Computed values

Compound & System & Method & Remark & Result \\
\hline
In$_{2}$O$_{3}$ in the amorphous phase & O atom (bonded to 3 In; to 4 In without the defect; 2.51 Å from the defect) at an O vacancy holding two H (charge +2; as one H on metal and a hydroxyl; the missing O was bonded to 4 In; nearest metals In at 2.0 Å, In at 2.3 Å, In at 2.4 Å, In at 2.9 Å and In at 4.0 Å) & r²SCAN & such values missed their lab check; a learned potential made the glass & quadrupole coupling C_Q of ¹⁷O 4.95 MHz; field-gradient asymmetry η 0.22 \\
the reaction Rh(C2H4)2(acac)* → Rh(C2H4)2* + acac* on Rh(111) precovered with 15.9 Zn per nm² & 1.57 nm² cell, acac: acetylacetonate & harmonic transition-state theory on r2SCAN+rVV10//rev-vdW-DF2 & the same calculation in rev-vdW-DF2 missed its lab check on clean surfaces' barriers; DFT didn't follow the whole path; the slab's lower magnetic state isn't used; may be too fast, as any rise to the separated fragments isn't counted & log10 of the forward rate constant in s⁻¹ (200 °C) 8.3; log10 of the forward rate constant in s⁻¹ (300 °C) 9.0; log10 of the forward rate constant in s⁻¹ (400 °C) 9.5; log10 of the reaction probability per collision from the gas (300 °C) -0.7 \\
gaseous InMe3(NHMe2) & name: (dimethylamine)trimethylindium & G0W0@ωB97X-D3(BJ)//ωB97X-D3(BJ) & not checked against measurements & binding energy of occupied level 2 (counted from the highest, with levels of like energy grouped) 10.2 eV; binding energy of occupied level 3 (counted from the highest, with levels of like energy grouped) 12.9 eV; binding energy of occupied level 4 (counted from the highest, with levels of like energy grouped) 13.1 eV; binding energy of occupied level 5 (counted from the highest, with levels of like energy grouped) 14.1 eV; binding energy of occupied level 6 (counted from the highest, with levels of like energy grouped) 14.8 eV; binding energy of occupied level 7 (counted from the highest, with levels of like energy grouped) 16.0 eV \\
the gas-phase dissociative ionization e⁻ + MnCp(CO)(SMe2) → MnCp(SMe2)⁺ + CO + 2 e⁻ & - & B2GP-PLYP-D3(BJ)//ωB97X-D3(BJ) & not checked against measurements; spin-contaminated & thermochemical threshold energy at 0 K 5.67 eV \\
corundum (Al$_{2}$O$_{3}$) & Pt$_{i}$ migration, path: the lowest for long-range travel, charge 0 & r²SCAN & depends on the cell's size; a rival form or path lies close; not checked against measurements & lowest principal value of the saddle's elastic dipole less the ground state's orientation average (positive if it expands the crystal) -5.5 eV; middle principal value of the saddle's elastic dipole less the ground state's orientation average (positive if it expands the crystal) -2.7 eV; highest principal value of the saddle's elastic dipole less the ground state's orientation average (positive if it expands the crystal) 5.1 eV \\
rhombohedral Sb$_{2}$Te$_{3}$ & Sb-site Nb (NbSb) & r2SCAN+rVV10 with HSE06 band edges & a further charge may be stable; this method missed its lab check & lowest stable charge 0.00 e \\
amorphous InGaZnO_x (In/Ga/Zn molar ratio 5/1/6) & Zn atom (bonded to 4 O; 2.49 Å from the defect) at an O vacancy holding two H (charge 0; as one H on metal and a hydroxyl; the missing O was bonded to 2 In and 1 Ga; nearest metals Ga at 1.9 Å, In at 2.3 Å, In at 2.5 Å, Zn at 3.2 Å and Zn at 3.8 Å) & LAK on r2SCAN geometries & such values missed their lab check; a learned potential made the glass; it may ionize in a larger cell & quadrupole coupling C_Q of ⁶⁷Zn 25.4 MHz \\
clean Si(111)-2×2 with adatoms & gain peak (mostly the symmetric Ge-H stretch of GeH3 bonded to Si) in the infrared difference spectrum (after less before, reacting groups only, field normal to the surface, 20 cm-1 line width) of the step Ge2H6(g) → GeH3* + GeH3* (at an adatom and the nearest rest atom (bare Si and bare Si)), 1.5 nm² cell & r2SCAN+rVV10 & the product may have lower forms & harmonic wavenumber 2119 cm-1 \\